PET-OMAD-S (machine-learned potential) run on Hf₂Nb₃C₂N₃ (C2/m, No. 12) (remark: without LO-TO splitting) finished: highest zone-center phonon = 658 cm⁻¹
DFT-r2SCAN run on In2MnZr2S6 (C2/m), Pb substituting for In, 1 in 6 (remark: not the ground state) finished: substitution energy = 0.48 eV
SOGGA run on Ba₅Ca, (101̄0) surface slab, ~13 Å thick ({11-20} of the parent hexagonal lattice) (remark: doubtful: the cells may differ in a second way, such as a distortion that only some of them made, so their differences needn't come from the stated change) finished: work function = 2.31 eV
DFT-HSE06 run on Au2Cu2Sn (P4/mbm), (100) surface, 3.5 Å film finished: computed band gap = 0.00 eV